First-principles data

Calculations on stannite-type Cu2HgSiTe4 with HSEsol yield a formation energy of -0.2 eV per atom.
With DFT-HSE06, we obtain for Pt3GeO8 [P2/m, #10] a theoretical bandgap of 1.7 eV.
With DFT-r2SCAN, we obtain for akimotoite (MgSiO3) a ρ_calc of 3.81 g/cm3, a decomposition energy (negative if stable) of 109 meV atom⁻¹ and an atomization energy per atom of 5.94 eV per atom. When it is measured, the density is 3.81 g/cm³ (ilmenite, from X-ray cell).
Calculations on NaInSb2 [Pca2_1, #29] with r2SCAN+rVV10 yield a magnetic moment of 0.0 μB per atom.
With DFT-r2SCAN, we obtain for CsRb5BaSi8O20 [Pm, #6] a κ_lat along the a axis at room temperature from the phonon Boltzmann equation in r2SCAN of 1.16 W/(m·K), a b-axis κl at room temperature obtained by solving the BTE with the r²SCAN functional of 0.56 W/(m·K), a c-axis phonon thermal conductivity κph at room temperature (Boltzmann transport equation, r²SCAN meta-GGA) of 0.49 W/(m·K), a r2SCAN BTE mean free path Λ50 at 50% thermal conductivity accumulation at room temperature of 1.5 nm, an isotopically pure average lattice thermal conductivity at room temperature (r2SCAN, BTE) of 0.73 W/(m·K) and a 4ph scattering rate Γ_4ph normalised by the total rate for heat-carrying modes at room temperature (BTE with r2SCAN force constants) of 17.0 %.
With DFT-r2SCAN, we obtain for Rb2Mo3O10 [C2/c, #15] (window: 120 400) a phonon frequency ω of the strongest Raman-active mode with 120 < ω < 400 cm⁻¹ of 222 cm-1, a Raman scattering efficiency of the strongest peak in the 120–400 cm⁻¹ range of 49.9 10⁻⁹ per cm and steradian, a total Raman scattering efficiency in the 120–400 cm⁻¹ range (excluding LO modes) of 299.9 10⁻⁹ per cm and steradian, a Raman area ratio A_peak/A_total (strongest peak within 120–400 cm⁻¹ over full spectrum) of 6 % and an ω_max(Γ) without LO-TO splitting of 985 cm-1.
With a learned potential, on a structure that the potential relaxed and DFT didn't, we obtain for CsNiO2 [I-42d, #122] a V_MLIP (MLIP-relaxed geometry, not DFT-relaxed) of 17.18 A^3/atom, a ΔEf with both energy and relaxation from an ML potential instead of DFT of -1.191 eV per atom and an energy relative to competing phases from a machine-learning potential, on a geometry optimized with the potential but not with DFT of 136 meV atom⁻¹.
Calculations on NbNS [R-3m, #166] with r2SCAN with the gap of HSE06, with independent particles yield a highest principal refractive index n_max (1550 nm) of 3.71.
With r2SCAN+rVV10, we obtain for a (001) slab of Y4BiMgSe4 [I4/m, #87] a surface formation energy of 0.7 J/m^2.
With r2SCAN+rVV10, we obtain for rock-salt YTe a principal plasma energy ratio ħω_p,mid/ħω_p,max of 1, a solar absorptivity of a planar surface of 41 %, a light transmittance τv of a layer of thickness 10 nm under daylight illumination of 77 %, a −Re(ε)/Im(ε) at a wavelength of 633 nm of 0.81, a reflectivity at 633 nm of 48 % and a reflectance contrast between polarisations at 633 nm of 0 points.
Calculations on RbTlIn2Se4 [I422, #97] (temperature: 600, bands: hse06, carriers: electrons, doping: 19) with derived from AMSET without the carriers' screening of phonons (r2SCAN's bands fitted to HSE06's, with spin-orbit coupling), and from the phonons' Boltzmann equation (r2SCAN+rVV10) yield a maximum n-type thermoelectric figure of merit at 600 K (κL scaled from 300 K) of 0.82.
Calculations on CaGe [Pnma, #62] (spin-orbit: if heavy) with isotropic Eliashberg theory in r2SCAN yield a superconducting transition temperature from isotropic Eliashberg theory of 0.0 K.
Calculations on SbTe2 [C2/m, #12] (temperature: 900, bands: hse06, carriers: electrons, doping: 19) with strained cells' stresses (r2SCAN+rVV10) yield a longitudinal modulus CL as entered in AMSET of 39 GPa.
Calculations on HgSn2As2 [Pnnm, #58] with r2SCANh yield a magnetic moment of 0.0 μB per atom.
With DFT-r2SCAN, we obtain for 3R-YCuO2 a ρ_calc of 5.00 g/cm3, a decomposition energy (negative if stable) of 21 meV atom⁻¹ and an atomization energy per atom of 6.02 eV per atom.
Calculations on a (011) slab of TaW2Si6 [C222, #21] with DFT-r2SCAN yield a surface formation energy of 2.0 J/m^2.